{"compound": "Au₃Pb₂Bi", "space_group": "P3m1", "method": "r2SCAN", "mean atomic volume [Å^3/atom]": 26.2}
{"compound": "Y2H3", "space_group": "P42/mcm", "method": "r2SCAN", "mean atomic volume [Å^3/atom]": 14.2}
{"compound": "Sn4O(PO4)2", "space_group": "I-42d", "method": "r²SCAN+rVV10", "mean atomic volume [Å^3/atom]": 17.5}
{"compound": "magnesium chloride fluoride (MgClF)", "space_group": "P4/nmm", "method": "r2SCAN", "mean atomic volume [Å^3/atom]": 15.5}